Computed values

Crystal & Space group & System & Theory & Remark & ²⁹Si a$_{iso}$ [MHz] & ²⁹Si anisotropic hyperfine parameter b (with A∥ = a + 2b) [MHz] \\
\hline
diamond cubic Si & Fd-3m & Ga on Si's site next to S on Si's site, charge 0, spin 1/2, about C3v symmetry, nucleus: Si with 4 Si at 2.36 Å, 5.88 Å from the atom with the most spin, mean of 3 alike & DD-PBE0 on HSE06 geometries & probably depends on the cell's size; the isotropic part lacks core polarization & -16.8 & -0.28 \\
4H-SiC & P63mc & Ag on Si's site, 4H polytype, charge 0, spin 3/2, on the hexagonal site of Si, about C3v symmetry, nucleus: Si with 4 C at 1.85 to 1.88 Å, 3.12 Å from the atom with the most spin, mean of 3 alike & DD-PBE0 on HSE06 geometries & the isotropic part lacks core polarization & 4.16 & -0.21 \\